Calculated properties

Crystal, Symmetry, Functional, Atomic volume [Å^3/atom]
orthorhombic GdNiGa4, "Cmcm, no. 63", DFT-r2SCAN, 17.0
monoclinic Ca2Ir2ZnSn3, "Cm, no. 8", DFT-r2SCAN, 21.6
Cs3Ag2Br2Cl3, I4/mmm, r2SCAN+rVV10, 36.0
monoclinic Sr2Au2In, "C2/c, no. 15", DFT-r2SCAN, 27.6
tetragonal Rb2SeI2Br4, "I4/m, no. 87", r2SCAN+rVV10, 34.9
monoclinic V6Ga7, "Cm, no. 8", DFT-r2SCAN, 14.6
monoclinic Y3RhGa3, "C2/m, no. 12", DFT-r2SCAN, 21.9
trigonal HfNbGeC, "P-3m1, no. 164", DFT-r2SCAN, 15.1